We ran HSE06 on a 2D sheet of WTeS and found that its VBM depth below vacuum is 5.1 eV.
When a 2D sheet of CdI2 (cadmium(II) iodide) is calculated with PBEsol+D3, the VBM depth below vacuum is 6.2 eV.
We ran PBEsol on a 2D sheet of WMoO4 and found that its VBM depth below vacuum is 6.6 eV.
We ran HSE06@PBE on a 2D sheet of Al4TeSSe2 (remark: doubtful) and found that its VBM depth below vacuum is 5.8 eV.
When a sheet of B2PN (+0.8% uniaxial strain along a shortest lattice vector) is calculated with HSE06, the VBM depth below vacuum is 5.7 eV.
We ran PBEsol on a sheet of Hf2Sn2TeS3Se4 and found that its VBM depth below vacuum is 5.9 eV.
When a 2D sheet of HfTiS6 (+1% biaxial strain in its plane) is calculated with PBE (remark: doubtful), the VBM depth below vacuum is 5.8 eV.
When a 2D sheet of WSe2 (tungsten diselenide) is calculated with PBE, the VBM depth below vacuum is 5.1 eV.
When a sheet of SnSSe is calculated with HSE06@PBE (remark: doubtful), the VBM depth below vacuum is 6.4 eV.
When a 2D sheet of Ba3SnO4 (+2% uniaxial strain along a shortest lattice vector) is calculated with LAK (remark: doubtful), the VBM depth below vacuum is 3.7 eV.
We ran HSE06@PBE on a 2D sheet of Pb2SSe (-1% uniaxial strain in its plane, at right angles to a shortest lattice vector) (remark: doubtful) and found that its VBM depth below vacuum is 4.7 eV.
When a 2D sheet of WSSe (-0.75% uniaxial strain along a shortest lattice vector) is calculated with HSE06 (remark: doubtful: the step to a band edge, which was taken from another method's bands, may not hold here), the VBM depth below vacuum is 5.5 eV.
We ran HSE06 on a sheet of RbF and found that its VBM depth below vacuum is 7.0 eV.
When a 2D sheet of WS2 (tungsten disulphide) (+2% biaxial strain in its plane) is calculated with r²SCAN, the VBM depth below vacuum is 5.8 eV.
We ran r2SCAN+D3(BJ) on a 2D sheet of Ga2SeS (remark: doubtful) and found that its VBM depth below vacuum is 6.2 eV.
We ran PBE on a 2D sheet of SbInSeTe2 (on the lattice of SbBiSeTe2) (remark: doubtful) and found that its VBM depth below vacuum is 5.0 eV.
When a 2D sheet of Sn2SSe3 is calculated with PBEsol (remark: doubtful), the VBM depth below vacuum is 6.0 eV.
When a 2D sheet of CdZnCl4 is calculated with PBE, the VBM depth below vacuum is 7.9 eV.
When a 2D sheet of In5GaS6 is calculated with r²SCAN (remark: doubtful), the VBM depth below vacuum is 6.5 eV.
When a 2D sheet of MoS2 (molybdenum(IV) sulfide) (+1.5% biaxial strain in its plane) is calculated with LAK, the VBM depth below vacuum is 6.1 eV.
When a 2D sheet of BiCl3 (bismuth trichloride) (+1.6% uniaxial strain in its plane, at right angles to a shortest lattice vector) is calculated with revPBE, the VBM depth below vacuum is 7.7 eV.
We ran HSE06@PBE on a sheet of Sb2Te2Se (+4% biaxial strain in its plane) and found that its VBM depth below vacuum is 5.3 eV.
When a 2D sheet of W2MoS5Se is calculated with r2SCAN+rVV10 (remark: doubtful), the VBM depth below vacuum is 5.8 eV.
When a sheet of InSe is calculated with PBE, the VBM depth below vacuum is 5.9 eV.
When a sheet of W3S5Se (+2.25% uniaxial strain along a shortest lattice vector) is calculated with HSE06@PBE (remark: doubtful), the VBM depth below vacuum is 5.6 eV.
When a 2D sheet of As4P3I3 is calculated with PBEsol+D3 (remark: doubtful), the VBM depth below vacuum is 5.4 eV.
When a 2D sheet of ZrSe2 (zirconium diselenide) is calculated with PBE0@PBE, the VBM depth below vacuum is 6.3 eV.
We ran SCAN on a 2D sheet of BiSbSe3 and found that its VBM depth below vacuum is 5.8 eV.
When a sheet of In2SeS is calculated with r2SCAN+D3(BJ) (remark: doubtful), the VBM depth below vacuum is 6.5 eV.
When a 2D sheet of GeBi2Te4 (+2% biaxial strain in its plane) is calculated with PBE, the VBM depth below vacuum is 5.3 eV.
We ran revPBE+D3(BJ) on a 2D sheet of Sb2S3 (antimony(III) sulfide) (+1.6% biaxial strain in its plane) and found that its VBM depth below vacuum is 5.8 eV.
We ran LDA on a 2D sheet of BiAsSe2Te (remark: doubtful) and found that its VBM depth below vacuum is 6.1 eV.